Task: estimate the rev-vdW-DF2 result for MgCa3LiB3N6 (R-3m, no. 166) (remark: doubtful: it includes the strain energy of another functional's geometry).
Answer: enthalpy of mixing ΔH_mix from the Im-3m end members LiCa4B3N6 and LiMg4B3N6 -6.454 meV atom⁻¹